First-principles data

We ran r²SCAN on cubic MgZnSi in F-43m and found that its softest optical mode frequency at q = 0 (negative if unstable) is 250.1 cm-1, its electron-phonon coupling parameter is 0.203 and its electron mean free path (EMFP) at room temperature is 17.95 nm. We ran TM on trigonal InScMo2O8 in P-3m1 (remark: doubtful) and found that its conduction-band effective mass is 1.40 m0.